DFT results

[DD-PBE0 on HSE06 geometries] m-zirconium dioxide, vacant O site adjacent to La on the Zr site, charge -2, spin 1/2, on the O site with 3 Zr at a mean 2.09 Å, about C1 symmetry, nucleus: Zr with 7 O at 2.11 to 2.26 Å, 3.27 Å from the atom with the most spin (remark: hardly checked against measurements for such a metal; much of the isotropic part may be the PAW potential's error; the isotropic part is numerically unsure by about 3 MHz; the orbital term is left out, and may be large; the isotropic part lacks core polarization): isotropic ⁹¹Zr hyperfine coupling a = 24.4 MHz
[DD-PBE0 on HSE06 geometries] HZO (No. 7), Ti on the Hf site adjacent to La on the Zr site, polar orthorhombic phase, Hf and Zr in alternate (001) planes, charge -2, spin 1/2, about C1 symmetry, nucleus: Zr with 7 O at 2.05 to 2.26 Å, 3.47 Å from the atom with the most spin (remark: hardly checked against measurements for such a metal; the isotropic part is numerically unsure by about 3 MHz; the isotropic part lacks core polarization): isotropic ⁹¹Zr hyperfine coupling a = -2.77 MHz
[PBEsol on HSE06 geometries] ZrSiO4 (I41/amd), F on O's site next to a vacancy of Zr, charge 0, spin 1/2, about C1 symmetry, nucleus: Zr with 8 O at 2.13 to 2.28 Å, 4.16 Å from the atom with the most spin (remark: this charge is never the stable one; the isotropic part is numerically unsure by about 3 MHz; the isotropic part lacks core polarization): isotropic ⁹¹Zr hyperfine coupling a = 1.01 MHz